formula, symmetry, functional, result, experiment
C13H15Cl4NO4, "P21, monoclinic", r²SCAN+rVV10 shifted to the HSE06 gap, n∞ 1.71; optical permittivity ε_opt 2.92; n(589 nm) 1.74; long-wavelength Δn 0.128; double refraction for 589 nm light 0.144; constringence 27, -
C5H6CdCl3N3O2, "C2/c, monoclinic", r²SCAN+rVV10 shifted to the HSE06 gap, n∞ 1.82; optical permittivity ε_opt 3.32; n(589 nm) 1.90; long-wavelength Δn 0.372; double refraction for 589 nm light 0.460; constringence 13, -
BrCl2GeITl2, "I4mm, tetragonal", r²SCAN+rVV10 shifted to the HSE06 gap, n∞ 2.44; optical permittivity ε_opt 5.96; n(589 nm) 2.81; long-wavelength Δn 0.027; double refraction for 589 nm light 0.198; direct absorption edge (α = 1 μm⁻¹) 1.95 eV, -
Cl6LiMgY, "P-31c, trigonal", r²SCAN shifted to the HSE06 gap, n∞ 1.73; optical permittivity ε_opt 2.99; n(589 nm) 1.75; long-wavelength Δn 0.023; double refraction for 589 nm light 0.025; constringence 44, -
B4BiH3O9, "P-1, triclinic", r²SCAN+rVV10 shifted to the HSE06 gap, n∞ 1.72; optical permittivity ε_opt 2.94; n(589 nm) 1.74; long-wavelength Δn 0.100; double refraction for 589 nm light 0.104; constringence 47, -
Cl9Cs3Sc2, "R-3c, rhombohedral", r²SCAN+rVV10 shifted to the HSE06 gap, n∞ 1.75; optical permittivity ε_opt 3.06; n(589 nm) 1.78; long-wavelength Δn 0.018; double refraction for 589 nm light 0.020; constringence 36, -
KMnO4Rb, "Pnma, orthorhombic", r²SCAN+U shifted to the HSE06 gap, n∞ 1.86; optical permittivity ε_opt 3.47; n(589 nm) 2.02; long-wavelength Δn 0.040; double refraction for 589 nm light 0.057; direct absorption edge (α = 1 μm⁻¹) 1.98 eV, -
HgMgS2, "Cm, monoclinic", r²SCAN shifted to the HSE06 gap, n∞ 2.34; optical permittivity ε_opt 5.45; n(589 nm) 2.62; long-wavelength Δn 0.020; double refraction for 589 nm light 0.148; direct absorption edge (α = 1 μm⁻¹) 2.12 eV, -
LiNSTh, "P4/nmm, tetragonal", r²SCAN shifted to the HSE06 gap, n∞ 2.46; optical permittivity ε_opt 6.05; n(589 nm) 2.58; long-wavelength Δn 0.071; double refraction for 589 nm light 0.078; constringence 17, -
B-type AlP3O9, P21/c, r²SCAN shifted to the HSE06 gap, n∞ 1.50; optical permittivity ε_opt 2.24; n(589 nm) 1.50; long-wavelength Δn 0.009; double refraction for 589 nm light 0.009; constringence 89, "AlP3O9 (amorphous): refractive index = 1.531 (at 546.06 nm, melt-quenched glass)"
H6Li2Ni, "Fm-3m, cubic", r²SCAN shifted to the HSE06 gap, n∞ 1.99; optical permittivity ε_opt 3.97; n(589 nm) 2.05; constringence 25; direct absorption edge (α = 1 μm⁻¹) 5.38 eV; computed offset of the absorption onset above the band gap 2.11 eV, -
O8Ra3Tc2, "R-3m, rhombohedral", r²SCAN shifted to the HSE06 gap, n∞ 2.02; optical permittivity ε_opt 4.09; n(589 nm) 2.10; long-wavelength Δn 0.030; double refraction for 589 nm light 0.032; constringence 12, -